gas-phase dissociative electron attachment e⁻ + SiMe3(tBu) → SiMe3 + tBu⁻
functional: r2SCAN-D4//ωB97X-D3(BJ)
remark: not checked against measurements
0 K thermochemical threshold energy: 3.33 eV

gaseous SiI3, name: triiodosilyl radical
functional: r2SCAN-D4//ωB97X-D3(BJ)
remark: not checked against measurements
vertical ionisation energy (VIE): 7.99 eV
vertical electron affinity (VEA): 2.15 eV
EA_ad: 3.04 eV
VDE of the anion: 3.46 eV

*CH3CH(CH3)NCHCNCH(CH3)CH3 → *CH3CH(CH3)NCHC + *CH3CH(CH3)N on the Si-terminated (111) facet of CoSi2
functional: optB88-vdW//rev-vdW-DF2
remark: not checked against measurements
reaction energy with each species adsorbed separately: 0.47 eV

Mo (Im-3m, No. 229), helium interstitial defect, p(He) = 1 bar, compound formation neglected
functional: RPBE on rescaled r2SCAN geometries
remark: not checked against measurements
log₁₀ solubility of He (He/host atomic ratio) at 100 °C: -80.0
log₁₀ solubility of He (He/host atomic ratio) at 400 °C: -46.7
log₁₀ solubility of He (He/host atomic ratio) at 800 °C: -31.3